Calculated properties

Task: estimate the harmonic transition-state theory on optB88-vdW//rev-vdW-DF2 result for the reaction CH3OH* → CH3O* + H* on Al-terminated θ-CuAl2(001) (remark: the same calculation in rev-vdW-DF2 missed its lab check on barriers).
Answer: base-10 logarithm of the forward reaction rate constant in s⁻¹ at 200 °C 11.4, base-10 logarithm of the forward reaction rate constant in s⁻¹ at 300 °C 11.7, base-10 logarithm of the forward reaction rate constant in s⁻¹ at 400 °C 11.9, log10 of the backward rate constant in site⁻¹ s⁻¹ at 300 °C and unit coverages 1.2 and reactive sticking coefficient at 300 °C (log10) 0.0

Q: What does harmonic transition-state theory on rev-vdW-DF2 give for the reaction Mo(N(CH3)2)2* → Mo(N(CH3)2)* + N(CH3)2* on Mo/N-terminated β-Mo2N(001) (remark: this method missed its lab check on barriers; the saddle has no imaginary mode on a rigid slab; an earlier saddle may be higher)?
A: The base-10 logarithm of the forward reaction rate constant in s⁻¹ at 200 °C is 1.6, the base-10 logarithm of the forward reaction rate constant in s⁻¹ at 300 °C is 3.5, the base-10 logarithm of the forward reaction rate constant in s⁻¹ at 400 °C is 4.9 and the log10 of the backward rate constant in site⁻¹ s⁻¹ at 300 °C and unit coverages is 11.2.

Task: estimate the harmonic transition-state theory on r²SCAN+rVV10//rev-vdW-DF2 result for the reaction CCHCHCCHCO* → CHCCHCHC* + CO* on Ir(111) (remark: the same calculation in rev-vdW-DF2 missed its lab check on barriers).
Answer: base-10 logarithm of the forward reaction rate constant in s⁻¹ at 200 °C 7.8, base-10 logarithm of the forward reaction rate constant in s⁻¹ at 300 °C 8.9, base-10 logarithm of the forward reaction rate constant in s⁻¹ at 400 °C 9.6 and log10 of the backward rate constant in site⁻¹ s⁻¹ at 300 °C and unit coverages -0.8

Task: estimate the harmonic transition-state theory on optB88-vdW//rev-vdW-DF2 result for Al–F bond scission on Al-terminated Al3Ti(110) (*Al(N(CH3)2)F2 → *Al(N(CH3)2)F + *F) (remark: the same calculation in rev-vdW-DF2 missed its lab check on barriers).
Answer: base-10 logarithm of the forward reaction rate constant in s⁻¹ at 200 °C 6.5, base-10 logarithm of the forward reaction rate constant in s⁻¹ at 300 °C 7.7, base-10 logarithm of the forward reaction rate constant in s⁻¹ at 400 °C 8.5, log10 of the backward rate constant in site⁻¹ s⁻¹ at 300 °C and unit coverages 11.8 and reactive sticking coefficient at 300 °C (log10) 0.0